Calculated properties

We ran PET-OMAD-S (machine-learned potential) on AuKS [Cmcm] (remark: without LO-TO splitting) and found that its highest phonon wavenumber at q = 0 (without LO–TO splitting) is 327 cm-1.

When Ga4Sb3P [P-43m] is calculated with DFT-r2SCAN, the lattice constant a is 5.962 Å, the volumetric mass density is 5.291 g/cc, the mean nearest-neighbour (NN) spacing is 2.512 Å and the average distance d_avg from Ga to the 4 nearest atoms is 2.584 Å.

When ZnCdSi2As4 [I-4] (-1% isotropic strain within the (100) plane) is calculated with DFT-r2SCAN, the lowest zone-center optical phonon frequency (negative if imaginary) is 62.35 cm-1.

As measured, unstrained CdSe (zincblende, F-43m) has a zone-centre TO phonon of 169 cm⁻¹ (300 K). We ran DFT (LDA) on zinc-blende CdSe [F-43m] (-3% biaxial strain in the (110) plane, other dimensions held) (remark: without LO-TO splitting) and found that its highest phonon wavenumber at q = 0 (without LO–TO splitting) is 199 cm-1.